Compound  Space group  Case  measured  Functional  Remark  Result
Hf₄Co₇Ge₆  Im-3m  -  -  r2SCAN  -  formation energy -0.51 eV/atom
CoNi₂Si₆  P-3m1  -2.4% axial strain in the [0001] direction  -  PBEsol  -  volume 12.5 Å³/atom
IrAl₂  P4/mmm  -  -  r2SCAN  without LO-TO splitting  highest zone-center phonon frequency 380 cm-1
La2O3  P6/mmm  started as P-62m  La2O3 (C-form, Ia-3): optical gap = 5.6 eV (film, onset of strong absorption, UV absorption edge)  HSE06@PBE  -  calculated smallest direct gap 3.532 eV
AlNbMo2  Fm-3m  -  -  MACE-MPA-0 (machine-learned potential)  -  lowest optical phonon at the zone centre (negative if imaginary) 47.48 cm⁻¹
body-centered cubic K  -  -  band gap = 0 eV (bcc, a metal, no gap)  r2SCAN  -  calculated band gap 0.00 eV
Dy2Gd2Ni13B4  Cmmm  -  -  PBE+U  4f levels left out  calculated gap between filled and empty bands at the mesh's k-points, which can be wider than the band gap (0 if under 0.1 eV) 0.00 eV
α-Ta  -  -  bulk modulus = 192 GPa (bcc, single crystal, 300 K, adiabatic)  vdW-DF-cx  -  bulk modulus 210 GPa
zincblende Si₀.₅Ge₀.₅  -  -  -  GFN1-xTB (tight binding)  -  volume 23.1 Å³/atom
TiNbMo₂  Imm2  biaxially strained by +2.4% in the (001) plane, cell otherwise fixed  -  PBEsol  -  density of states within about 0.2 eV of the Fermi level 0.951 states/eV per atom; energy relative to the unstrained cell 23.35 meV/atom; mean in-plane stress, positive in tension 9.802 GPa
R8 Si  -  -  bulk modulus = 108 GPa (Si-XII (r8), pressure derivative fixed at 5, compression)  modified Tersoff (force field)  doubtful: it relaxed to a cell whose proportions differ from the given one's by over 8%  bulk modulus 103 GPa
AgH4GaO4  P2/m  at 2 GPa  -  PBE+D3(BJ)  doubtful: the differences between the cells may be largely numerical noise or rounding  mean electron effective mass 0.36 m_e